Calculated properties

compound & symmetry & method & remark & average electron effective mass [m0] \\
\hline
ordered Mg₀.₂Cd₀.₈Se₀.₄Te₀.₆ & R3m & optB86b-vdW & - & 0.07 \\
BaPdSeS & P21/m & AM05 & doubtful: the gap is so narrow that the bands may be inverted & 0.60 \\